Ge6 Nb10 P1 in No. 162
functional: r²SCAN
niobium 4d occupation number per atom: 4.3
occupied Nb 4d band centre relative to EF: -2.76 eV
germanium 4s occupation number per atom: 1.2
occupied Ge 4s band centre relative to EF: -9.77 eV
germanium 4p occupation number per atom: 2.8
occupied Ge 4p band centre relative to EF: -3.80 eV

La4NiGa3 intermetallic in No. 25
functional: r²SCAN
gallium 4s occupation number per atom: 1.1
occupied Ga 4s band centre relative to EF: -5.99 eV
gallium 4p occupation number per atom: 2.2
occupied Ga 4p band centre relative to EF: -1.54 eV

La3Mg2In4 intermetallic in No. 12
functional: r²SCAN
indium 5p occupation number per atom: 2.4
occupied In 5p band centre relative to EF: -1.59 eV

C10H20O3S2 in No. 2
functional: r²SCAN+rVV10
carbon 2p occupation number per atom: 2.9
centre of gravity of the occupied C 2p states with respect to the top of the valence band: -5.67 eV
hydrogen 1s occupation number per atom: 0.7
centre of gravity of the occupied H 1s states with respect to the top of the valence band: -5.67 eV
oxygen 2p occupation number per atom: 4.4
centre of gravity of the occupied O 2p states with respect to the top of the valence band: -4.02 eV

MnNiSb6 (manganese nickel antimonide) in No. 12
functional: r²SCAN
antimony 5p occupation number per atom: 3.3
occupied Sb 5p band centre relative to EF: -3.33 eV

Ba3Ru2Sn7 in Cmmm
functional: r²SCAN
tin 5p occupation number per atom: 2.8
occupied Sn 5p band centre relative to EF: -2.18 eV

Cu3Si in Pmmn
functional: r²SCAN
copper 3d occupation number per atom: 9.7
occupied Cu 3d band centre relative to EF: -3.71 eV
silicon 3p occupation number per atom: 3.5
occupied Si 3p band centre relative to EF: -4.56 eV

ZrFe6Ga6 intermetallic in No. 71
functional: r²SCAN
gallium 4p occupation number per atom: 2.4
occupied Ga 4p band centre relative to EF: -3.60 eV

ZnSc4Se3 (zinc scandium selenide) in No. 65
functional: r²SCAN
zinc 3d occupation number per atom: 9.9
occupied Zn 3d band centre relative to EF: -7.25 eV
scandium 3d occupation number per atom: 2.0
occupied Sc 3d band centre relative to EF: -2.43 eV
selenium 4p occupation number per atom: 4.8
occupied Se 4p band centre relative to EF: -4.79 eV

Cl2 F1 V1 in No. 12
functional: r²SCAN+U+rVV10
vanadium 3d occupation number per atom: 3.1
centre of gravity of the occupied V 3d states with respect to the top of the valence band: -1.86 eV
chlorine 3p occupation number per atom: 5.4
centre of gravity of the occupied Cl 3p states with respect to the top of the valence band: -2.52 eV
fluorine 2p occupation number per atom: 5.6
centre of gravity of the occupied F 2p states with respect to the top of the valence band: -5.26 eV

Pd3CuAu12 intermetallic in No. 123
functional: r²SCAN
palladium 4d occupation number per atom: 9.5
occupied Pd 4d band centre relative to EF: -2.05 eV
copper 3d occupation number per atom: 9.8
occupied Cu 3d band centre relative to EF: -2.24 eV
gold 5d occupation number per atom: 9.8
occupied Au 5d band centre relative to EF: -4.22 eV

Zr4Ti2Zn3C3 (zirconium titanium zinc carbide) in No. 15
functional: r²SCAN
carbon 2p occupation number per atom: 3.3
occupied C 2p band centre relative to EF: -3.17 eV

ZrNbNi2Ge4 in P4mm
functional: r²SCAN
germanium 4s occupation number per atom: 1.3
occupied Ge 4s band centre relative to EF: -9.13 eV
germanium 4p occupation number per atom: 2.9
occupied Ge 4p band centre relative to EF: -3.61 eV

Fr1 Li1 O4 S1 in No. 62
functional: r²SCAN
sulfur 3p occupation number per atom: 1.2
centre of gravity of the occupied S 3p states with respect to the top of the valence band: -5.95 eV
oxygen 2p occupation number per atom: 5.0
centre of gravity of the occupied O 2p states with respect to the top of the valence band: -2.56 eV

ThMn2Si2 (thorium manganese silicide) in No. 139
functional: r²SCAN
thorium 6d occupation number per atom: 3.1
occupied Th 6d band centre relative to EF: -2.82 eV
thorium 5f occupation number per atom: 0.5
occupied Th 5f band centre relative to EF: -1.85 eV
manganese 3d occupation number per atom: 5.7
occupied Mn 3d band centre relative to EF: -2.90 eV

Cs2 Mg2 Po3 in No. 12
functional: r²SCAN+rVV10
cesium 5p occupation number per atom: 6.0
centre of gravity of the occupied Cs 5p states with respect to the top of the valence band: -9.01 eV
polonium 6p occupation number per atom: 5.3
centre of gravity of the occupied Po 6p states with respect to the top of the valence band: -1.73 eV